Simulation summary

Calculations on substitutional beryllium adjacent to substitutional beryllium in cubic diamond (C) (charge 0, spin 1, about C3v symmetry, nucleus: C with 4 C at 1.52 to 1.55 Å, 1.52 Å from the atom with the most spin, mean of 6 alike) with HSE06 yield a principal ¹³C hyperfine coupling constant of smallest magnitude of 0.88 MHz, an A(¹³C) principal value (second largest in magnitude) of -3.69 MHz, a largest-magnitude principal component of the carbon-13 HFC tensor of -4.62 MHz and a core polarisation term of the ¹³C isotropic HFCC of -1.24 MHz.
With HSE06, we obtain for magnesium on the silicon site adjacent to a carbon-on-silicon antisite defect in 4H-SiC (4H polytype, charge 0, spin 1, on the hexagonal site of Si and the quasi-cubic site of Si, about C1 symmetry, nucleus: C with 3 Si at 1.85 to 1.86 Å, with the most spin) (remark: the ground state is unsure) a principal ¹³C hyperfine coupling constant of smallest magnitude of 14.6 MHz, an A(¹³C) principal value (second largest in magnitude) of 19.7 MHz, a largest-magnitude principal component of the carbon-13 HFC tensor of 107 MHz and a core polarisation term of the ¹³C isotropic HFCC of -37.6 MHz.